an isolated pair of neutral V and Ag atoms, lowest electronic state found, positive if the Ag end is positive
functional: scalar-relativistic r2SCAN
net electric dipole at a pair distance of 0.6 Å: -3.35 D
net electric dipole at a pair distance of 0.7 Å: -2.71 D
net electric dipole at a pair distance of 0.8 Å: -2.64 D
net electric dipole at a pair distance of 0.9 Å: -2.91 D
net electric dipole at a pair distance of 1 Å: -3.22 D
net electric dipole at a pair distance of 1.1 Å: -3.40 D

Ge-O bond breaking by HF(aq) in SiGe modeled as a GeH$_2$(SiH$_3$)-OH cluster, 3 additional explicit water molecules, 1 M etchant, associative mechanism
functional: ωB97M-V/SMD//B3LYP-D4
remark: this method missed its lab check; no saddle was found, so a constrained structure stands in for it
ΔG of TS2 vs. separated reactants (Ge–O cleavage, 25 °C): 12.8 kJ mol⁻¹